Simulation summary

With HSE06 hybrid DFT, we obtain for a neutral Al vacancy (site 1 of 4) in Sr3CaAl8 (Cm) (36-atom cell) a DOS within ~0.4 eV of E_F of 0.426 states/eV per atom.